monoclinic ZrTiSe4 (#10), two-dimensional crystal, 2 ML | PBE+D3(BJ) | mean nearest-neighbor separation: 2.587 Å | vertical distance between the top and bottom atoms: 9.197 Å | average interlayer distance d: 5.982 Å
Mn2SbPSe6 (R3), sheet, 1 layer | rVV10 | mean nearest-neighbor separation: 2.461 Å | vertical distance between the top and bottom atoms: 3.622 Å | a: 6.550 Å
rhombohedral InGaO3 (#148), (0001) facet, 4.7 Å slab | PBEsol | mean nearest-neighbor separation: 1.994 Å | extent of the slab's atomic coordinates along the surface normal: 3.039 Å | minimum interatomic distance: 1.992 Å
rock-salt NbC (Fm-3m), (110) surface, 9.4 Å film | PBEsol | mean nearest-neighbor separation: 2.158 Å | extent of the slab's atomic coordinates along the surface normal: 7.863 Å | minimum interatomic distance: 2.080 Å
NaCl-type InTe, (110) facet, 17.4 Å slab | PBEsol | mean nearest-neighbor separation: 3.017 Å | extent of the slab's atomic coordinates along the surface normal: 15.43 Å | minimum interatomic distance: 2.969 Å
hexagonal Al2CO (#187), (11-20) facet, 8.6 Å slab | r2SCAN | mean nearest-neighbor separation: 1.927 Å | extent of the slab's atomic coordinates along the surface normal: 7.136 Å | minimum interatomic distance: 1.875 Å
monoclinic Ga4PAs2Sb (#8), (010) facet, 8.2 Å slab | PBE | mean nearest-neighbor separation: 2.446 Å | extent of the slab's atomic coordinates along the surface normal: 7.184 Å | minimum interatomic distance: 2.354 Å
trigonal Pb6S5Se (#164), (10-10) facet, 11.1 Å slab | PBE | mean nearest-neighbor separation: 2.788 Å | extent of the slab's atomic coordinates along the surface normal: 9.650 Å | minimum interatomic distance: 2.674 Å